CsAuF6 (R-3, rhombohedral)
functional: DFT (r2SCAN)
static dielectric constant: 4.4

Ba4TeS3 (Cmmm, orthorhombic)
functional: r2SCAN and r2SCAN+rVV10
static dielectric constant: 13.6

VO2 (Pnma, orthorhombic)
functional: r2SCAN+U and HSE06
static dielectric constant: 7.3
experiment: VO2 (monoclinic, P21/c): static permittivity = 30 (low-temperature insulating phase, approximate)

ZnPtTeO6 (P-31c, trigonal)
functional: DFT (r2SCAN)
static dielectric constant: 12.2

CsK2Yb(PO4)2 (P-3m1, trigonal)
functional: r2SCAN and HSE06
static dielectric constant: 8.4

NiAs-type MgSe (P63/mmc, hexagonal)
functional: DFT (r2SCAN)
static dielectric constant: 14.8

Cu2MnSiS4 (Pmn21)
functional: r2SCAN and PBEsol+U
static dielectric constant: 9.4

Be3Al2Si6O18 beryl
functional: DFT (r2SCAN)
static dielectric constant: 5.3
experiment: static permittivity = 6.31 (beryl, at about 100 Hz, electrostatic force method)

Cs2BeF4 (Pnma, orthorhombic)
functional: DFT (r2SCAN)
static dielectric constant: 6.7

Hf7ZrO16 (I-4m2, tetragonal)
functional: DFT (r2SCAN)
static dielectric constant: 105.0

Mg6PdO8 (Fm-3m, cubic)
functional: DFT (r2SCAN)
static dielectric constant: 8.8

Gd3(BO3)S3 (P-1, triclinic)
functional: r2SCAN and PBEsol
static dielectric constant: 16.7

BaB12H12 (P31c, trigonal)
functional: DFT (r2SCAN)
static dielectric constant: 4.3

Fe2(SeO3)3 (P63/m)
functional: r2SCAN+U and HSE06
static dielectric constant: 9.8

Y2Ti2SiO9 (C2/m)
functional: DFT (r2SCAN)
remark: has imaginary modes
static dielectric constant: 36.4

Hf3ZrO8 (P1, triclinic)
functional: DFT (r2SCAN)
static dielectric constant: 22.6

Al2TeS2 (I41md)
functional: r2SCAN and r2SCAN+rVV10
static dielectric constant: 7.5

CuFeAlO4 (P21)
functional: r2SCAN+U and HSE06
static dielectric constant: 10.8

LiClO4·3H2O (P63mc, hexagonal)
functional: r2SCAN and r2SCAN+rVV10
static dielectric constant: 5.7

AgCuF6 (R-3, rhombohedral)
functional: r2SCAN and HSE06
static dielectric constant: 8.3

Tl(IO3)3 (R-3, rhombohedral)
functional: r2SCAN and r2SCAN+rVV10
static dielectric constant: 14.8

σ-Ni2P2O7 (P21/c)
functional: r2SCAN+U and HSE06
static dielectric constant: 7.7

NaIO2F2 (Cmcm)
functional: DFT (r2SCAN)
static dielectric constant: 7.4

Ba2YInTe5 (Cmc21, orthorhombic)
functional: r2SCAN and r2SCAN+rVV10
static dielectric constant: 14.1

BaGe4O9 (P321, trigonal)
functional: DFT (r2SCAN)
static dielectric constant: 10.5

α-NaMnO2 (C2/m)
functional: r2SCAN+U and HSE06
static dielectric constant: 10.4

HfZrSeS5 (Pm, monoclinic)
functional: r2SCAN and r2SCAN+rVV10
static dielectric constant: 10.6

AgFe(SeO4)2 (C2/m, monoclinic)
functional: r2SCAN+U and HSE06
static dielectric constant: 10.4

RbC2N7O6 (P-1, triclinic)
functional: DFT (r2SCAN)
static dielectric constant: 3.9

Cs2EuNb6Br18 (R-3)
functional: PBEsol+U
static dielectric constant: 8.0

Sr5As3H (P63/mcm, hexagonal)
functional: r2SCAN and r2SCAN+rVV10
static dielectric constant: 26.5

CaHfN2 (R-3m, rhombohedral)
functional: DFT (r2SCAN)
static dielectric constant: 62.9